Computed values

Crystal & Case & Functional & Theoretical band gap [eV] \\
\hline
HfSi2 & (0001) thin film, about 11 Å thick, with Nb for the outermost Hf & PBEsol+DMFT & 0.00 \\